When vacancy-assisted yttrium migration in niobium monocarbide (NbC) in Fm3̄m (replacing niobium, with a niobium-site vacancy as its partner) is calculated with optB86b-vdW on r2SCAN geometries (remark: not checked against measurements), the impurity–vacancy binding energy (positive if attractive) is -0.06 eV.
When a Zn atom (with a share of the trapped electrons; neighbours O at 1.94, 1.99 and 2.08 Å; nearest metal Zn at 2.43 Å; 4.3 Å from the defect) at an O vacancy holding one H (charge -1; as H on metal; the missing O was bonded to 2 Ga and 2 Zn; nearest metals Ga at 1.8 Å, Zn at 2.2 Å, Ga at 2.4 Å, Zn at 3.3 Å and Ga at 3.6 Å) in amorphous oxide with a metal composition of In:Ga:Zn = 1:3:2 is calculated with HSE06 ΔSCF on r2SCAN geometries (remark: not checked against measurements; a learned potential made the glass; metals trap two of the electrons, and in HSE06 such forms are almost never as stable as charge +1; without the cell's charged background, about 0.2 eV higher per unit of positive charge), the Zn 2p core-level binding energy shift relative to the Zn average in the defect-free film is -0.34 eV.
When an O atom (bonded to 3 Ga; 3.04 Å from the defect) at interstitial H (charge -1; as H on metal; nearest metals Ga at 1.5 Å, Ga at 2.7 Å, Ga at 2.8 Å, Ga at 3.2 Å and Zn at 3.4 Å) in amorphous Ga-Zn oxide (Ga:Zn = 5:1) is calculated with LAK on r2SCAN geometries (remark: such values missed their lab check; a learned potential made the glass; usually not the lowest form at this charge), the electric quadrupole coupling constant C_Q of the O-17 nucleus is 5.32 MHz.
When one Y atom on substrate-free monolayer 1H-MoSe₂ with an isolated O_Se point defect in the top Se sublayer is calculated with rev-vdW-DF2 on r2SCAN+rVV10 geometries (remark: the same calculation in r2SCAN+rVV10 missed its lab check), the −ΔE_ads at the most stable site, relative to the free atom is 3.33 eV, the energy at the top of the pass-through barrier, relative to the atom far from the sheet is -0.61 eV, the relative energy of the deepest site (zero: adatom on pristine sheet) is -1.29 eV and the saddle-point energy for permeation through the sheet, relative to an adatom on the pristine sheet is 1.43 eV.
When an O atom (bonded to 2 In and 2 Zn; 2.86 Å from the defect) at an O vacancy with one H 3.2 Å away (charge -1; as H on metal; the missing O was bonded to 1 In, 1 Ga and 1 Zn; the metals nearest to the vacant site are In at 1.7 Å, In at 2.0 Å, In at 2.3 Å, Zn at 2.3 Å and Zn at 3.7 Å) in amorphous In-Ga-Zn oxide (In:Ga:Zn = 5:1:6) is calculated with LAK on r2SCAN geometries (remark: such values missed their lab check; a learned potential made the glass; the structure isn't a minimum in HSE06; metals trap two of the electrons, and in HSE06 such forms are almost never as stable as charge +1), the electric quadrupole coupling constant C_Q of the O-17 nucleus is 4.23 MHz.
When an O atom (bonded to 3 In and 1 Zn; 3.43 Å from the defect) at interstitial H (charge -1; as a hydroxyl; nearest metals Ga at 2.3 Å, In at 2.5 Å, Ga at 2.5 Å, In at 2.6 Å and In at 2.9 Å) in amorphous In-Ga-Zn oxide (In:Ga:Zn = 3:2:1) is calculated with r²SCAN (remark: not checked against measurements; a learned potential made the glass; metals trap two of the electrons, and in HSE06 such forms are almost never as stable as charge +1; includes a lasting rearrangement of the glass; without the cell's charged background, about 0.2 eV higher per unit of positive charge; with the core hole its sign may differ), the initial-state chemical shift of the O 1s binding energy from its mean in the defect-free film is -0.67 eV and the initial-state contribution to the O 1s binding energy shift, referenced to the same atom with no defect present is 0.07 eV.
When SiH₃CH₃* dissociation to CH₃* and SiH₃* on the Si-terminated TaSi₂(101̄2) surface at a precoverage of 7.9 Br nm⁻² (slab cell with a surface area of 1.53 nm²) is calculated with harmonic transition-state theory on r2SCAN+rVV10//rev-vdW-DF2 (remark: the same calculation in rev-vdW-DF2 missed its lab check on clean surfaces' barriers; the layer has a lower arrangement that the search missed; the surface itself rearranges; the layer rearranges into a higher form than its reference, and a lower one may exist; may include a further rebuilding of the surface), the log10 of the reactive sticking coefficient at 300 °C, neglecting site blocking by the layer is -38.7.
We ran r2SCAN with half a core hole on an O atom (of a hydroxyl; neighbours Ga at 1.98 Å (which has 5 O), Zn at 2.08 Å (5 O), Zn at 2.25 Å (5 O); H at 0.983 Å; 0.98 Å from the defect) at interstitial H (charge +1; as a hydroxyl; nearest metals Zn at 2.5 Å, Ga at 2.5 Å, Zn at 2.5 Å, Zn at 2.6 Å and Ga at 2.8 Å) in non-crystalline Ga-Zn oxide of metal composition Ga:Zn = 1:1 (1 eV smearing, energy calibration from the experimental ZnO peak position) (remark: not checked against measurements; a learned potential made the glass; includes a lasting rearrangement of the glass) and found that its σ_peak (O K-edge absorption, 1st of 3 peaks) is 1.09 Mb, its oxygen K-edge photoabsorption cross section at peak 2 of 3 is 1.20 Mb and its photoabsorption cross-section σ at the 3rd of 3 O K-edge peaks is 1.03 Mb.
We ran rev-vdW-DF2 with HSE06 band edges on potassium in an interstitial position (Kᵢ) in Aurivillius-phase strontium bismuth tantalate in Cmc2₁ (μ_i = μ_i(pure element) for every species) (remark: a lower state may be missing; not checked against measurements) and found that its formation energy with the Fermi level at midgap is 0.42 eV and its most stable charge state with the Fermi level at midgap is 1 e.
When the reaction B2H6(g) → BH3* + BH3(g) (dissociative adsorption; one BH3 stays on the Ga atom) at the two atoms of one dimer (bare Ge and bare Ga) on otherwise H-covered Ge(001)-2×1 (2.56 nm² cell) is calculated with r2SCAN+rVV10 (remark: this method missed its lab check on barriers; the products lie above the transition state; the saddle covers only part of the step), the activation barrier from the adsorbed state is 0.45 eV, the transition state energy with respect to the isolated reactants is 0.09 eV and the overall barrier height, largest energy difference between any state and a later, higher one, counting desorption is 0.99 eV.
We ran transition-state theory with Eckart tunneling on ωB97M-V//ωB97X-D3(BJ) on the gas-phase Rh(acac)(cod) + SiH₂Cl₂ oxidative addition yielding Rh(SiH₂Cl)(acac)(cod)Cl (acac: acetylacetonate, cod: 1,5-cyclooctadiene) (remark: this method missed its lab check on rates; a lower saddle may exist; may be far slower at low pressure) and found that its log10 of the bimolecular rate constant in cm³/(molecule·s) at 100 °C (high-pressure limit) is -24.8, its log10 of the bimolecular rate constant in cm³/(molecule·s) at 200 °C (high-pressure limit) is -22.9, its log10 of the bimolecular rate constant in cm³/(molecule·s) at 300 °C (high-pressure limit) is -21.6 and its log10 of the bimolecular rate constant in cm³/(molecule·s) at 400 °C (high-pressure limit) is -20.7.
We ran ωB97M-V//r2SCAN+rVV10 on the reaction Mg* + 2 HCl(g) + 2 PEt3(g) → Mg vacancy holding 2 H + MgCl2(PEt3)2(g) at a top Mg atom (originally bonded to 5 O) on bare MgO(100) (1.41 nm² cell) (remark: not checked against measurements) and found that its ΔE_rxn per atom removed (overall reaction) is -1.19 eV.
When gaseous GaH (name: gallium monohydride) is calculated with G0W0@ωB97X-D3(BJ)//ωB97X-D3(BJ) (remark: not checked against measurements), the ionisation energy of occupied level 2, counted from the highest, degenerate levels grouped is 13.7 eV and the ionisation energy of occupied level 3, counted from the highest, degenerate levels grouped is 26.5 eV.
When the aqueous cleavage of the In-As bond of In(OH)2(H2O)-AsH2 (a cluster model of InAs) by OH⁻ (6 further explicit waters, etchant at 1 mol/L, an alternative to the lowest path found, hydrolysis) is calculated with ωB97M-V/SMD//B3LYP-D4 (remark: this method missed its lab check; the vibrations don't confirm a saddle; the metal has fewer neighbors than in many solids, so may react far more easily than its film; the metal may hold too few waters; ωB97M-V's barriers on metals are below measured ones), the ΔG‡ at 25 °C (maximum rise in G from the reactants or any prior minimum) is 128.3 kJ/mol.
When C54-type TiSi₂(001), clean and reconstructed, after O adsorption at 11.5 nm⁻² (1.57 nm² slab cell) is calculated with rev-vdW-DF2//r2SCAN+rVV10 (remark: a rebuilt layer, which a real surface needn't reach; r2SCAN+rVV10's magnetism here may be an artefact), the work function Φ is 4.67 eV and the work-function difference, modified minus unmodified surface is 0.08 eV.
We ran a mean-field microkinetic model on r2SCAN+rVV10//rev-vdW-DF2 (worse than guessing on published processes) on the thermal ALD cycle W(C₆H₆)₂ / purge / H₂O₂ / purge for W on W(110) (doses: 10 Pa for 2 s then 100 Pa for 10 s, with 5 s purges) (remark: this model missed its lab check; the model has no sink for the precursor's carbon, so any that stays limits growth; saturation is unsure, as dense layers rebuild the surface; no growth of W, with solid W17O47 favoured; that may be false, as this functional puts deposition too far uphill; the lack of growth may be false, as a ligand can't leave in the model) and found that its net GPC (W, 100 °C) is 0.00 atoms/nm², its net GPC (W, 200 °C) is 0.00 atoms/nm², its net GPC (W, 300 °C) is 0.00 atoms/nm² and its net GPC (W, 400 °C) is 0.00 atoms/nm².
We ran r2SCAN ΔSCF on r2SCAN+rVV10 geometries on a C atom (bonded to 2 O) of intact adsorbed CO2 on amorphous Al2O3 with 7.2 F per nm² (coverage 0.90 per nm²) (remark: its lab check passed, but had no case like this; one small patch, and a learned potential made the glass; the surface is metastable, as it has a lower form; less sure, as electrons probably drifted into a level that the hole pulls down) and found that its E_B(C 1s) (adsorbate-free surface E_vac = 0, calibrated to one experimental line) is 298.46 eV.
When the reaction O-H* + O-B(OiPr)2* → (O)2B(OiPr)* + iPrOH (later ligand exchange; following O-H* + B(OiPr)3 → O-B(OiPr)2* + iPrOH; the grafted B is bonded to one O of the surface) on amorphous SiO₂ with a surface OH density of 4.1 nm⁻² (A_cell = 1.45 nm²) is calculated with HSE06-D3(BJ)//r2SCAN+rVV10 with a ωB97M-V cluster correction (remark: r2SCAN+rVV10 missed its lab check on barriers; one patch of a glass that a learned potential made), the energy barrier is 1.09 eV, the ΔE‡_rev (adsorbed products → TS) is 0.46 eV and the largest energy rise from any state to any later state along the reaction coordinate, including product desorption is 1.09 eV.
When the reaction AsH3(g) → AsH2* + H* (dissociative adsorption; AsH2 goes to the Al atom and H to the As atom) at two bonded surface atoms (bare Al and bare As) on clean GaAs(110) (1.35 nm² cell) is calculated with r2SCAN+rVV10, the difference in zero-point energy between the transition state and the adsorbed state is -0.10 eV, the ZPE correction to the transition state energy, referenced to the separated reactants is -0.04 eV, the ZPE contribution to the adsorption energy of the precursor state before reaction is 0.06 eV and the ZPE contribution to the overall reaction energy, from the separated reactants to the product is 0.01 eV.
When a substitutional germanium impurity at the hafnium site (GeHf) in zircon-type hafnium silicate (charge +1, spin 1/2, about C1 symmetry, nucleus: O with 1 Si at 1.61 Å and 2 Hf at 2.11 to 2.24 Å, 2.61 Å from the atom with the most spin) is calculated with HSE06, the ¹⁷O hyperfine coupling (A_xx + A_yy + A_zz)/3 is -2.64 MHz, the anisotropic ¹⁷O hyperfine coupling constant b (A∥ = a + 2b) is -7.85 MHz, the C_Q(¹⁷O) is -2.31 MHz, the η_EFG is 0.73, the Voronoi spin population of the atom is 0.042 electrons and the site-projected net spin of s character (PAW sphere) is 0.001 electrons.
We ran r2SCAN ΔSCF on r2SCAN+rVV10 geometries on a Mo atom (in Cl2MoO; bonded to O and 2 Cl, and to 3 Si and 2 Co of the surface) of reacted MoOCl4 (split into Cl2MoO (on Co and Si), Cl (on Si) and Cl (on Co and Si)) on clean Si-Co-Si trilayer-terminated CoSi₂(111) (θ = 0.91 nm⁻²) (remark: not checked against measurements; other products may be lower; less sure for a transition metal in a compound) and found that its ΔBE(Mo 3d5/2) vs. Mo bonded to O and 4 Cl in MoOCl₄(g) (adsorbate-free surface work function added) is -6.36 eV, its initial-state part of the Mo 3d5/2 shift (relative to Mo bonded to O and 4 Cl in gaseous MoOCl4, after adding the adsorbate-free surface's work function) is -2.93 eV and its final-state (screening) part of the Mo 3d5/2 shift (relative to Mo bonded to O and 4 Cl in gaseous MoOCl4, after adding the adsorbate-free surface's work function) is -3.43 eV.
We ran r²SCAN on a Zn atom (bonded to 4 O; 2.53 Å from the defect) at interstitial H (charge +1; as a hydroxyl; nearest metals Zn at 2.3 Å, Zn at 2.4 Å, Ga at 2.5 Å, Zn at 2.5 Å and Zn at 2.5 Å) in non-crystalline Ga-Zn oxide of metal composition Ga:Zn = 1:2 (remark: such values missed their lab check; a learned potential made the glass) and found that its ⁶⁷Zn quadrupole coupling C_Q (eQV_zz/h) is 23.8 MHz and its quadrupolar asymmetry is 0.52.
When diffusion of interstitial fluorine in vanadium disilicide (VSi₂) in P6₂22 (least favorable direction for diffusion, contained in the (001) plane) is calculated with RPBE + harmonic transition-state theory on rescaled r2SCAN geometries and vibrations (remark: not checked against measurements; most of the impurity would be trapped at vacancies, so a measured diffusivity would be lower; reaching this path from the most stable site may cost more), the common logarithm of the diffusion constant in m² s⁻¹ at 100 °C is -13.1, the common logarithm of the diffusion constant in m² s⁻¹ at 400 °C is -10.2, the common logarithm of the diffusion constant in m² s⁻¹ at 800 °C is -8.8, the Arrhenius activation energy E_a of diffusion at 400 °C is 0.49 eV and the log10 of the diffusion pre-exponential factor D_0 (m²/s) at 400 °C is -6.5.
We ran r²SCAN on substitutional Mg on Cu sites at the (112)[11̄0] symmetric tilt grain boundary of θ-phase CuAl₂ (one segregated atom for every 0.83 nm² of boundary) (remark: not checked against measurements) and found that its impurity segregation energy at the most favourable site with respect to a substitutional lattice site in bulk CuAl₂ (negative = exothermic) is -1.01 eV.
When the reaction N-H* + Al(iBu)3 → N-Al(iBu)2* + isobutane (first ligand exchange) on β-Si3N4(0001) with 6.0 NH2 and 6.0 NH per nm² (1.50 nm² cell) is calculated with transition-state theory on r2SCAN+rVV10 (remark: this method missed its lab check on barriers), the log10 surface reaction rate constant (s⁻¹, from the adsorbed state, 100 °C) is -3.6, the log10 surface reaction rate constant (s⁻¹, from the adsorbed state, 200 °C) is -0.2, the log10 surface reaction rate constant (s⁻¹, from the adsorbed state, 300 °C) is 2.0 and the log10 surface reaction rate constant (s⁻¹, from the adsorbed state, 400 °C) is 3.6.
When zinc sulphide (ZnS) in F4̄3m ([111] tensile deformation with full transverse and shear relaxation) is calculated with r²SCAN, the true stress at 13.8% tensile strain is 13.0 GPa, the true stress at 15% tensile strain is 12.8 GPa and the true stress at 17.5% tensile strain is 10.8 GPa.
We ran r2SCAN ΔSCF on r2SCAN+rVV10 geometries on an N atom (bonded to 2 C and Zr) of intact adsorbed ZrCp(NMe2)3 on bare Al(111) (coverage 0.91 per nm²) (remark: not checked against measurements; partly dissociated, with a bond stretched by over 18%) and found that its initial-state part of the N 1s shift (relative to N bonded to 2 C and Zr in gaseous ZrCp(NMe2)3, a mean over 3 such atoms, after adding the adsorbate-free surface's work function) is 1.53 eV.
When Y/Ta-codoped Hf₀.₅Zr₀.₅O₂ in the antipolar Pbca phase, 6.25 cation% Y and 6.25 cation% Ta (epitaxially strained to the (001) plane of the polar phase at +2% biaxial strain, in its own lowest-energy orientation, single Hf₁₄Zr₁₄Y₂Ta₂O₆₄ SQS) is calculated with PBEsol (remark: not checked against measurements), the shortest pseudocubic lattice parameter is 4.936 Å, the b_pc (a_pc ≤ b_pc ≤ c_pc) is 5.145 Å and the long-axis lattice parameter of the pseudocubic cell is 5.352 Å.
We ran r²SCAN on a Ga atom (with a share of the trapped electrons; neighbours O at 1.88, 1.92 and 2.06 Å; nearest metal Ga at 2.47 Å; 1.7 Å from the defect) at an O vacancy holding one H (charge -1; as H on metal; the missing O was bonded to 2 Ga and 1 Zn; nearest metals Ga at 1.3 Å, Ga at 1.7 Å, Zn at 2.1 Å, Ga at 3.0 Å and Ga at 3.5 Å) in amorphous oxide with a metal composition of In:Ga:Zn = 1:4:1 (remark: such values missed their lab check; a learned potential made the glass; metals trap two of the electrons, and in HSE06 such forms are almost never as stable as charge +1) and found that its gallium-71 quadrupolar coupling C_Q is -30.6 MHz and its quadrupolar asymmetry is 0.67.
We ran r²SCAN on an added C atom (bonded to 1 Si at 1.84 Å and 3 Mo at 2.09 to 2.20 Å; 1.4 Å outside the electrode's outer plane) at C on O's site (1.4 Å outside the electrode's outer plane) in a stack of amorphous SiO₂ film with Mo(110) top and bottom electrodes and 1.8 × 10¹⁴ cm⁻² of extra oxygen (remark: one small model of the interface; the stack has a lower, rebuilt form) and found that its ground-state Bader charge of C is -1.84 e.
We ran r2SCAN+rVV10 on rescaled rev-vdW-DF2 geometries on a single hydrogen atom substituted into the iridium lattice 1.8 Å beneath the (100) face (including vacancy formation, with H sitting at the side of the vacancy) (remark: the same calculation in rev-vdW-DF2 missed its lab check on pure metals; the real surface reconstructs, unlike this one; metastable, as the impurity lies lower away from the site) and found that its ΔE_sub for H replacing Ir, gas-phase ½ H₂ and solid Ir references is 1.76 eV and its energy of segregation from the corresponding site 3.8 Å deep to this site (negative if favorable) is -0.24 eV.
When Al(CH₃)₂* on Al/Ir-terminated IrAl(110) precovered with 2.9 PF₃/nm² (slab cell with a surface area of 1.02 nm²) is calculated with rev-vdW-DF2 (remark: this method missed its lab check on clean surfaces; a bond is so stretched that an adsorbate may be little more than its pieces), the formation energy E_f with respect to solid aluminum and gaseous CH₄ and H₂ is -0.43 eV and the weakening of adsorption relative to the clean surface (positive if weaker) is 0.05 eV.